Calculated properties

| Formula | Symmetry | System | experiment | Functional | Remark | Ionization potential (IP) [eV] |
|---|---|---|---|---|---|---|
| ordered Ga0.25Al0.75As | P-3m1 | (11-20) facet, 5.6-Å-thick slab | - | DFT (r2SCAN) | - | 5.28 |
| Sb2SeTe2 | - | sheet | - | DFT (PBEsol) | doubtful | 5.47 |
| HfSnS4 (hafnium tin sulfide) | C2/m | sheet, 1L | - | PBE+D3(BJ) | - | 6.53 |
| SnPtS4 (tin platinum sulfide) | - | sheet | - | DFT (PBE) | - | 6.05 |
| hexagonal cadmium sulphide | - | (10-10) facet, 7.2-Å-thick slab | CdS (P63mc): ionisation energy = 7.21 eV | PBE+D3(BJ) | - | 6.04 |
| InGaAlAs3 (indium gallium aluminum arsenide) | Imm2 | (010) facet, 4.2-Å-thick slab | - | HSE06@PBE | - | 5.61 |
| ordered Mg0.5Cd0.5I1.5Cl0.5 | - | sheet | - | HSE06@PBE | - | 6.70 |
| AlBN2 | Cm | (010) surface, 8.1 Å film | - | DFT-LDA | - | 5.00 |
| InBi2SbTe6 | - | sheet | - | DFT (PBE) | doubtful | 5.19 |
| fergusonite yttrium niobate | C2/c | (010) facet, 10.9-Å-thick slab | - | DFT (PBEsol) | - | 7.12 |
| SnSSe | P21/m | sheet, 2 ML | - | DFT-LDA | - | 6.29 |
| molybdenum disulphide | - | neutral antisite S on the Mo sublattice in a sheet, 36-site supercell | - | hybrid DFT (HSE06) | - | 5.87 |
| TiGeO4 | Cmmm | (100) facet, 12.8-Å-thick slab | - | RPBE | - | 7.38 |
| MgZnTe2 | R3m | (11-20) surface, 4.4 Å film | - | DFT (r2SCAN) | - | 5.94 |
| Cd6S3TeSe2 | P31m | (10-10) surface, 13.0 Å film | - | DFT (PBE) | - | 5.68 |
| ordered Hf0.5Ti0.5NiSn | Pmn21 | (110) facet, 11.5-Å-thick slab | - | DFT (PBE) | - | 4.09 |